Computed values

rhombohedral SrGa₃ (R-3m) by PBEsol → lowest optical phonon at the zone centre (negative if imaginary) 67.98 cm⁻¹, resistivity from phonons at 300 K (in the basal plane) 31.93 μΩ cm, resistivity from phonons at 300 K (along c) 45.02 μΩ cm, electron-phonon coupling constant λ 0.816, electrons' mean free path at 300 K 5.102 nm
monoclinic Mg₃Te₂S (Cc), P = 0.5 GPa by MACE-MPA-0 (machine-learned potential) → volume 30.0 Å³/atom
tetragonal zircon BiVO₄, +0.8% biaxial strain parallel to (001) by HSE06 → calculated smallest direct gap 3.833 eV
rhombohedral RuCuAl₂ (R3m), in the unit cell of AgCuAl₂ by revTPSS → density of states within about 0.2 eV of the Fermi level 0.551 states/eV per atom